Simulation summary

## TiSn₃C₄ in P3m1
DFT (LDA) results
cell volume per atom: 15 Å^3/atom

## TaNi6Tl in P4/mmm
DFT-HSE06 results
calculated bandgap: 0.0 eV